First-principles data

## cubic TaCu<sub>2</sub>In (#225)
MACE-MPA-0 (machine-learned potential) results
bulk elastic modulus: 162 GPa

## RbNa4AuP2 (R-3m)
HSE03 results
bulk elastic modulus: 21 GPa

## triclinic K<sub>6</sub>B<sub>2</sub>AsP<sub>3</sub> (#1)
DFT-PBEsol results
bulk elastic modulus: 20 GPa

## hexagonal Ta<sub>2</sub>Ga (#194)
DFT-PBEsol results
bulk elastic modulus: 194 GPa

## ScHgZnAl (F-43m)
PET-OMAD-S (machine-learned potential) results
bulk elastic modulus: 82 GPa

## tetragonal tantalum monoarsenide (#109)
DFT-PBEsol results
bulk elastic modulus: 192 GPa

## orthorhombic Nb<sub>2</sub>TiC<sub>3</sub> (#71)
DFT-PBEsol results
bulk elastic modulus: 304 GPa

## monoclinic Zr<sub>3</sub>Ti<sub>6</sub>C<sub>2</sub>N (#12)
PET-MAD-S 1.6 (machine-learned potential) results
bulk elastic modulus: 127 GPa

## SrTaO3 (P4/mbm)
DFT-HSE06 results
bulk elastic modulus: 190 GPa

## MgYNi2Si2 (P-3m1)
PET-OMat-S (machine-learned potential) results
bulk elastic modulus: 110 GPa

## KRb3Mg4Bi4 (I4mm)
PET-MAD-S 1.6 (machine-learned potential) results
bulk elastic modulus: 20 GPa

## cubic SrCa<sub>3</sub>Pt (#221)
BEEF-vdW results
bulk elastic modulus: 26 GPa

## cubic BaSrGe (#216)
DFT-PBEsol results
bulk elastic modulus: 25 GPa

## tetragonal BaEu<sub>4</sub>Cd (#123)
DFT-HSE06 results
remark: doubtful: it relaxed to a cell whose proportions differ from the given one's by over 8%
bulk elastic modulus: 13 GPa

## Y2ScAg3 (P4/mmm)
PET-OMAD-S (machine-learned potential) results
bulk elastic modulus: 73 GPa

## tetragonal Hf<sub>4</sub>AgCu (#123)
DFT-PBEsol results
bulk elastic modulus: 128 GPa